MoN [Pnma, orthorhombic], bound Br–vacancy pair, with the vacancy on the N site,, Br with 6 Mo and 8 N neighbors, including N vacancy formation, chemical potentials from gaseous Br₂ for Br and the pure element for N / r2SCAN+rVV10 on rescaled r2SCAN geometries (remark: not checked against measurements; the defect's cell may have distorted, which slightly raises its energy) / solution energy E_sol excluding zero-point energy 6.02 eV / ZPE-corrected solution energy (ZPE from r2SCAN) 6.06 eV
the reactant complex of the gas-phase abstraction Ga(C2H5)3 + CF3 → Ga(C2H4)(C2H5)2 + CHF3, doublet / PW6B95-D3(BJ)//ωB97X-D3(BJ) (remark: not checked against measurements) / H − H(separated reactants) at 298 K -10.6 kJ mol⁻¹